[rev-vdW-DF2] Rh(EtCp)(CO) adsorbed on Rh(111): net Bader charge of the adsorbate = 0.12 e, adsorbate-induced work function change, one adsorbate per 1.57 nm² = -0.80 eV, ω_max of the adsorbate (harmonic) = 3158 cm^-1
[B3LYP-D4/C-PCM] seventh transition state in the aqueous cleavage of the Si-N bond of Si(NH2)F2-NHSiH3 (a cluster model of silicon nitride) by water (helped by H3PO4), 3 further explicit waters, etchant at 1 mol/L, associative path; at this point: H transfer: d(Si–N) for the bond to the leaving group = 1.959 Å, imaginary frequency magnitude = 615 cm^-1
[transition-state theory on rev-vdW-DF2//r²SCAN+rVV10] bare Ru(0001), reaction [C3H7O]* + Hf(NMe2)4 → NMe2* + [C3H7O]Hf(NMe2)3 (Hf(NMe2)4 = tetrakis(dimethylamido)hafnium) at a full inhibitor layer of isopropanol (bound by iPrOH → C3H7O* + ½ H2; 3.8 per nm²), 1.57 nm² cell, gas at 10 Pa (remark: not checked against measurements; from a constrained structure, not a true saddle; the top may be a constrained point on the way into the layer; with estimated vibrations): log10 of the surface reaction rate constant relative to the adsorbed state, k in s⁻¹, T = 250 °C = -4.0
[rev-vdW-DF2] bond scission of adsorbed MoO2I2 that gives MoO2I* and I* on molybdenum (110) (remark: this method puts whole depositions too far uphill; a bond is so stretched that an adsorbate may be little more than its pieces): reaction energy with each species adsorbed separately = -0.36 eV
[r²SCAN+rVV10] α-phase Al2O3(0001) surface after hydroxylation, with an areal density of bridging OH of 15.3 nm⁻², reaction O-H* + Si2Cl6 → O-Si(SiCl3)Cl2* + HCl (first ligand exchange; SiCl3 = trichlorosilyl), 1.37 nm² cell (remark: that state lies past the path's highest saddle): change in the pre-reaction adsorption energy on including ZPE = -0.01 eV
[LAK with a full core hole on r²SCAN geometries] In2O3 in the amorphous phase, O atom (neighbours In at 2.06 Å (which has 4 O), In at 2.21 Å (4 O), In at 2.24 Å (5 O); 2.84 Å from the defect) at an O vacancy (charge 0; the missing O was bonded to 3 In; nearest metals In at 1.7 Å, In at 2.0 Å, In at 2.6 Å, In at 3.8 Å and In at 3.8 Å), 1 eV broadening, energy scale calibrated to ZnO's measured peak (remark: such values missed their lab check; a learned potential made the glass; it may ionize in a larger cell): O K-edge XAS peak position (5th of 6 peaks) = 542.5 eV, O K-edge XAS peak position (6th of 6 peaks) = 546.7 eV
[HSE06 on r²SCAN geometries] an extra Li atom in amorphous TiO2, Fermi level at mid-gap (remark: not checked against measurements; a learned potential made the glass): most stable charge state = 1 e
[DFT (r2SCAN)] W(100) without adsorbates, one impact of a neutral 15 eV He atom, incident along the normal, on a line that passes 1.18 Å from W at the top and 1.37 Å from W 1.5 Å below the top, slab at 0 K, at the moment of the greatest force on the projectile (remark: not checked against measurements; one trajectory, not a mean): P.E. w.r.t. the resting slab and a non-interacting projectile = 11.16 eV
[DFT (r2SCAN)] fcc Rh(111) / 7 atomic planes of N-terminated WC-type TaN(0001) / fcc Rh(111) junction, listed from the bottom up, matched at 16:13:16 surface cells, strained by up to 1%, each crystal's close-packed rows turned from the last one's by 14° then 14°, the two leads twinned (remark: an idealized interface): areal Bader charge density of the bottom Rh = 3.9 e/nm², net charge per unit area of the TaN from Bader analysis = -7.7 e/nm², Bader charge transfer per unit area, top Rh (positive when this Rh donates electrons) = 3.9 e/nm²
[rev-vdW-DF2//r²SCAN+rVV10] hydroxyl-terminated monoclinic-phase HfO2(-111) carrying 2.3 singly coordinated and 2.3 bridging OH groups per nm², after 4.6 OH groups per nm² were each replaced by one Br, removal of one surface atom as HfBr4(g), 1.31 nm² cell (remark: not checked against measurements; an upper bound): removal energy of the most easily removed site found, with surface species providing any ligands = 6.97 eV
[r²SCAN+rVV10] tantalum cluster containing 5 atoms on alpha-cristobalite SiO2(101), single silanol density 4.9 per nm², lowest heaped or upright form (remark: may include a change of the surface itself; the program warned about an electronic state): r_min(Ta-Ta) within the cluster = 2.49 Å, shortest adsorbate–O(surface) distance = 2.17 Å, net atomic charge summed over the cluster, Bader method = 1.19 e, Σm_Hirshfeld over the cluster atoms (spin only) = 0.9 μ_B, energy to detach the cluster from the support with its shape held frozen (positive if bound) = 3.31 eV
[r²SCAN+rVV10] GaN(0001)-2×2, N adatom structure, H-covered, neutral Zn atom on Ga's site, 1.05 nm² cell (remark: the polar slab has an unscreened field): mean length of the Zn atom's bonds to the host (in the top atomic layer (a covered site)) = 1.96 Å, mean Zn–host bond length d_avg at a site in the third atomic layer = 2.11 Å, mean length of the Zn atom's bonds to the host (in the fifth atomic layer) = 2.01 Å